Simulation summary

lonsdaleite germanium, neutral Ge vacancy, biaxially strained by +1.2% in the (0001) plane, supercell of 36 atoms, pure-element chemical potentials by GFN1-xTB (tight binding) -> E_f 0.68 eV; vs experiment: Ge (Fd-3m): vacancy formation energy 192.9 kJ/mol
SnSSe in No. 160, neutral Se antisite on the Sn site (site 2 of 2), pure-element reservoirs, 24-atom supercell by DFT-PBEsol -> E_f 1.72 eV
L12 Ni3Fe, neutral Ni vacancy, 32-atom supercell, Fe-rich conditions by DFT (LDA) -> E_f 1.85 eV
CdZnIn4O8 in F-43m, neutral O interstitial, 28-atom cell, from the pure elements by DFT-PBEsol (remark: doubtful) -> E_f 1.45 eV
Hf2CSn MAX phase, neutral C vacancy, pure-element reservoirs, 32-atom supercell by DFT-PBE (remark: doubtful: it includes the strain energy of another functional's geometry) -> E_f 3.49 eV
Sn4S4SeTe3 in No. 8, neutral Te vacancy (site 2 of 3), pure-element reservoirs, 24-atom supercell by MACE-MPA-0 (machine-learned potential) (remark: doubtful) -> E_f 0.43 eV
SnZnSeTe in No. 160, neutral Te antisite on the Sn site, pure-element reservoirs, 28-atom supercell by r²SCAN+rVV10 (remark: doubtful: it includes the strain energy of another functional's geometry) -> E_f 1.33 eV
Ta2Nb2CN3 in P3m1, neutral Ta vacancy (next to 3 C and 3 N), 32-atom cell, from the pure elements by DFT-PBE -> E_f 3.84 eV
Sc3InN4 in R-3m, neutral In vacancy, 32-atom cell, from the pure elements by DFT-PBEsol -> E_f 4.88 eV
Nb2S3Se in No. 156, neutral Se vacancy (site 2 of 2), pure-element reservoirs, 36-atom supercell by DFT-PBE (remark: doubtful: it includes the strain energy of another functional's geometry) -> E_f 1.78 eV
Nb2WMoSe8 in No. 25, neutral Se vacancy (next to 2 Mo and 1 Nb), pure-element reservoirs, 24-atom supercell by PET-OMat-S (machine-learned potential) (remark: doubtful: it includes the strain energy of another functional's geometry) -> E_f 3.12 eV
Pb2BrI3 in No. 156, neutral Br vacancy, pure-element reservoirs, 24-atom supercell by PBE+D3(BJ) -> E_f 3.01 eV
lithium indium telluride in No. 123, neutral Te vacancy (next to 2 In and 4 Li), pure-element reservoirs, 32-atom supercell by PET-OMat-S (machine-learned potential) -> E_f -0.16 eV
molybdenum mononitride in No. 194, neutral N interstitial, 32-atom supercell, N-rich conditions by TPSS (remark: doubtful: it includes the strain energy of another functional's geometry) -> E_f 4.92 eV
LiOH, neutral H vacancy in a sheet, 24-atom cell, from the pure elements by DFT-r2SCAN -> E_f 2.95 eV
antifluorite magnesium germanide in No. 225, neutral Li in an interstitial position, 24-atom supercell, Mg-rich conditions by PET-OMat-S (machine-learned potential) -> E_f 0.20 eV
Ti3SnS8 in No. 164, neutral S interstitial, pure-element reservoirs, 36-atom supercell by DFT (LDA) (remark: doubtful: it includes the strain energy of another functional's geometry) -> E_f 0.76 eV
Sn3SiO8 in No. 148, neutral H in an interstitial position, pure-element reservoirs, 24-atom supercell by DFT-PBE (remark: doubtful: it includes the strain energy of another functional's geometry) -> E_f 1.05 eV
TaS2, neutral Ta vacancy in a sheet, 36-atom cell, S-rich by DFT-PBE (remark: doubtful: it includes the strain energy of another functional's geometry) -> E_f 0.36 eV
NaAu2 in No. 141, neutral Au antisite on the Na site, (001) biaxial strain ε = -0.5%, 24-atom cell, Na-rich limit by PBE+D4 (remark: doubtful: it includes the strain energy of another functional's geometry) -> E_f 1.52 eV
Ge2Si3 in Cm, neutral Ge vacancy (next to 4 Si), 30-atom cell, Si-rich by PET-OMat-S (machine-learned potential) -> E_f 3.58 eV
Nb3MoS4Se4 in Pm, neutral Se vacancy (site 1 of 4), 24-atom cell, from the pure elements by PBE+D3(BJ) -> E_f 2.83 eV
Sb4SeTe5 in No. 2, neutral Se antisite on the Te site (site 1 of 3), pure-element reservoirs, 30-atom supercell by MACE-MPA-0+D3(BJ) (machine-learned potential) -> E_f -0.14 eV
hexagonal PtSn, neutral Pt vacancy, 32-atom supercell, Sn-rich conditions by DFT-r2SCAN -> E_f 0.26 eV
2H-molybdenum ditelluride in No. 194, neutral Te interstitial, 24-atom supercell, Te-rich conditions by rev-vdW-DF2 (remark: doubtful: the cells may differ in a second way, such as a distortion that only some of them made, so their differences needn't come from the stated change) -> E_f 2.86 eV
CdZn5Se5Te in Cm, neutral Te-on-Zn antisite (site 2 of 5), 36-atom cell, from the pure elements by DFT-r2SCAN -> E_f 3.57 eV
RuNiAl3 in No. 107, neutral Al antisite on the Ni site, pure-element reservoirs, 25-atom supercell by MACE-MPA-0 (machine-learned potential) -> E_f 1.59 eV
HfZr3C4 in No. 221, neutral Zr antisite on the Hf site, pure-element reservoirs, 32-atom supercell by PET-MAD-S 1.6 (machine-learned potential) -> E_f 0.14 eV
ZrTi3Si4 in Cmc21, neutral Si vacancy (site 2 of 3), 32-atom cell, from the pure elements by DFT-PBE -> E_f 2.71 eV
Al4PAs3 in No. 25, neutral As antisite on the P site, pure-element reservoirs, 32-atom supercell by SCAN (remark: doubtful: it includes the strain energy of another functional's geometry) -> E_f 0.27 eV
iridium oxide in No. 65, neutral O vacancy (site 1 of 2), (110) biaxial strain ε = +1%, 24-atom cell, O-rich limit by DFT-PBE (remark: doubtful: it includes the strain energy of another functional's geometry) -> E_f 3.14 eV
InGa3S6 in No. 146, neutral In interstitial, pure-element reservoirs, 30-atom supercell by DFT-PBEsol (remark: doubtful: it includes the strain energy of another functional's geometry) -> E_f 0.69 eV